Computed values

An O vacancy (charge +2; 2.3 Å into the amorphous SiO2 from the interface at the C face (000-1) of 4H-SiC; nearest its centre are Si at 2.0 Å, O at 2.0 Å and O at 2.3 Å) in a stack of nitrided SiO₂/4H-SiC (polar faces) was studied in PBEsol on HSE06 geometries (remark: atoms' shifts narrowly missed their lab check; one small model of the interface), where its defect-induced Si 2p BE shift in the initial-state approximation (one atom, 2.0 Å from the defect center) equals 1.89 eV, its defect-induced O 1s BE shift in the initial-state approximation (one atom, 2.0 Å from the defect center) equals 1.90 eV, its defect-induced O 1s BE shift in the initial-state approximation (one atom, 2.3 Å from the defect center) equals 1.71 eV, its defect-induced O 1s BE shift in the initial-state approximation (one atom, 2.5 Å from the defect center) equals 1.79 eV, its defect-induced Si 2p BE shift in the initial-state approximation (one atom, 2.8 Å from the defect center) equals 1.85 eV and its defect-induced O 1s BE shift in the initial-state approximation (one atom, 2.9 Å from the defect center) equals 1.44 eV.
gaseous SiMe3Cl (name: chlorotrimethylsilane) was studied in G0W0@ωB97X-D3(BJ)//ωB97X-D3(BJ), where its binding energy of occupied level 7, counted from the highest, with levels of like energy grouped equals 16.3 eV.